First-principles data

formula	system	theory	remark	smallest-magnitude principal value of the ²⁷Al hyperfine tensor [MHz]	intermediate-magnitude principal value of the ²⁷Al hyperfine tensor [MHz]	largest-magnitude principal value of the ²⁷Al hyperfine tensor [MHz]
w-AlN	(O_N + O_N) complex, charge +1, spin 1/2, about Cs symmetry, nucleus: Al with 3 N at 1.85 to 1.88 Å and 1 O at 1.87 Å, 3.21 Å from the atom with the most spin, mean of 2 alike	DFT-HSE06	this charge is never the stable one; the isotropic part lacks core polarization	24.5	24.9	30.0